freestanding HfO2 membrane with (001) faces and 6 cation layers, derived from the monoclinic P21/c polymorph, pristine surface, (2×1) cell; HSE06 on r2SCAN+rVV10 geometries (remark: not checked against measurements; the k-mesh can miss a band edge); ionisation potential averaged over the two faces 8.11 eV; electron affinity averaged over both surfaces 2.85 eV; computed energy band gap (counting any surface states) 5.3 eV
freestanding (110)-oriented tetragonal ZrO2 (P42/nmc) thin film with a thickness of 8 cation layers, hkl relative to a 3.6 Å × 3.6 Å × 5.2 Å cell, unpassivated; one-shot HSE06 on r2SCAN+rVV10 orbitals and geometries (remark: not checked against measurements; it may have no barrier to the lower form; only metastable; the k-mesh can miss a band edge); ionisation potential averaged over the two faces 8.21 eV; electron affinity averaged over both surfaces 3.31 eV; computed energy band gap (counting any surface states) 4.9 eV